Crystal; Space group; Case; Method; Remark; Result
Ta5Mo4Fe; P4/mmm; dilute Y solute; r2SCAN meta-GGA; -; "ΔH_sol(Y on Ta site) 1.72 eV; solution energy of Y on the Ta site at saturation 1.72 eV; change in supercell volume on replacing one tantalum atom with yttrium 6.7 Å^3"
O20SnTi9; #12; substitutional Ta impurity at the Ti site (TaTi); the study of a defect in HSE06 (with r2SCAN's lattice and size correction); -; "HSE06 donor charge transition level below the conduction band minimum 0.37 eV; HSE06 depth of the defect's deepest level from the nearer band edge 0.37 eV"
Cu2GaAlO4; P2/m; -; r2SCAN meta-GGA; -; magnetic moment 0.00 μB/atom
Al11AuMg17; #8; (001) face; r2SCAN meta-GGA; on the first side of (001), next to Mg; "Ea(NH3* dissociation, r2SCAN) 1.29 eV; r2SCAN activation energy for NH3 dissociation from the gas phase 0.41 eV; dissociative chemisorption energy of NH3 with fragments on neighbouring sites at the r²SCAN level -1.42 eV; ETS(NH3 dissociation, r²SCAN) 0.409 eV"
Li5PtZn2; #55; -; r2SCAN meta-GGA; -; enthalpy of formation -0.32 eV per atom
O4PbZr; #13; (11-1) face, on: cation; r2SCAN meta-GGA; -; NH3 adsorption energy at a metal or metalloid cation site -1.62 eV
GePd5Sc; #123; (001) face; r2SCAN meta-GGA; on (001), next to Pd; "Ea(H2S* dissociation, r2SCAN) 0.22 eV; ETS(H2S dissociation, r²SCAN) -0.122 eV"
BCNd2; #12; -; vdW-DF3-opt2; -; average volume per atom 21.1 Å³/atom
Cu4Ge4Sc3; #71; -; r2SCAN meta-GGA; -; "theoretical density 6.52 g cm⁻³; energy relative to competing phases -35 meV atom⁻¹; atomization energy per atom 4.54 eV per atom; density of states at the Fermi level 0.20 per eV per atom"
Au2BaPd3; #191; (10-10) face; r2SCAN meta-GGA; -; E_surf 1.12 J/m^2
NbMn; Pm-3m; -; r2SCAN meta-GGA; -; average volume per atom 14.2 Å³/atom
CsI5Pb2; #140; (001) face; r2SCAN+rVV10; -; E_surf 0.22 J/m^2